[DFT (LDA)] C8H9FN2O3 in #2 (remark: doubtful): electron effective mass m* = 4.32 m_e
[DFT-HSE06] PbMgSn3Se2Te3 in Amm2, +1% biaxial strain in the (001) plane: calculated min. direct gap = 0.671 eV
[DFT-r2SCAN] Cu1 Mn5 in #65: mean atomic volume = 14.0 Å^3/atom
[PET-OMAD-S (machine-learned potential)] Ag1 Au1 Hf2 in #51: Voigt–Reuss–Hill shear modulus = 60.42 GPa, Hill Young's modulus EH = 157.7 GPa, νH = 0.305, longitudinal wave velocity of the polycrystalline aggregate = 3.840 km/s, transverse elastic wave velocity in the polycrystal = 2.034 km/s, Debye characteristic temperature from elastic data = 254.5 K
[DFT-r2SCAN] Ir8Ni in I4/mmm, +0.75% uniaxial strain along [100]: lattice constant c = 3.806 Å, ρ = 21.15 g/cc, ⟨dNN⟩ = 2.690 Å, minimum first-shell distance around Ni = 2.688 Å, longest Ni bond length in the first coordination shell = 2.718 Å, average transverse strain = -0.188 %
[MS1] ordered Ir2Mg0.5Zn0.5Hf in #139: mean atomic volume = 15.4 Å^3/atom
[DFT-r2SCAN] ordered InP0.5As0.5 in #156: Debye characteristic temperature from elastic data = 272.3 K
[DFT-HSE06] Ta2 W3 in #139: mean atomic volume = 16.6 Å^3/atom
[RPA@r²SCAN] B13 P2 in #166: E_form = 0.07 eV atom⁻¹ [expt.: formation enthalpy -167 kJ/mol (298 K)]
[MEAM (force field)] hcp Ni in #194, -3% (10-10) biaxial strain, out-of-plane dimension fixed: wavenumber of the lowest-lying optical phonon at the Brillouin zone centre (negative if imaginary) = 175.7 cm⁻¹
[DFT-PBEsol] ordered CuTlSi0.5Ge0.5Se4 in #5, lattice fixed to that of Cu2In2SiGeSe8: calculated min. direct gap = 0.339 eV
[DFT-HSE06] Sr2Sc2O5 in P4/mmm: mean atomic volume = 14.4 Å^3/atom